Calculated properties

formula  symmetry  case  functional  volume [Å³ per atom]
pyroxene-type GaBiO3  -  under biaxial strain of +0.75% in the (010) plane  PET-OMAD-S (machine-learned potential)  14.0
TaP  I41md  -3.6% uniaxial strain along [001]  PBEsol  15.2